HfSiO4 (F-43m, No. 216), (111)-plane biaxial strain: -1% by DFT (PBE) => ε_∞ (isotropic average) 2.233 [experimental value: unstrained HfSiO4 (phase not stated): electronic permittivity = 3.8]